| Compound | Symmetry | Functional | Result |
|---|---|---|---|
| AuZn16Sn8Si8P31 | P1 | r2SCAN meta-GGA | bulk modulus K 80 GPa |
| Zn6HgO7 | No. 4 | r2SCAN+rVV10 | formation energy from the elements -1.46 eV atom⁻¹ |